DFT results

At the r2SCAN+rVV10 level, CaAu₂ [P6/mmm, #191] shows a net magnetic moment μ of 0.00 μB per atom.